DFT results

aqueous conversion of [V(H2O)6]³⁺ (octahedral, triplet) to [V(H2O)7]³⁺ (capped octahedral, triplet), H₂O(l) used to balance the equation / ωB97M-V/SMD//B3LYP-D4 with no outer waters (remark: not checked against measurements) / standard-state Gibbs free energy change (25 °C) 31.0 kJ mol⁻¹
aqueous conversion of [WO2(HPO4)(OH)2(H2O)]²⁻ (distorted octahedral, singlet, ligand bound by 1 phosphoryl O, protonated at phosphoryl O) to [WO2(PO4)(OH)(H2O)]²⁻ (octahedral, singlet, ligand bound by 2 phosphoryl O), balanced by liquid water; ligand, in any protonation state: phosphate / ωB97M-V/SMD//B3LYP-D4 with no outer waters (remark: not checked against measurements) / standard-state Gibbs free energy change (25 °C) -3.9 kJ mol⁻¹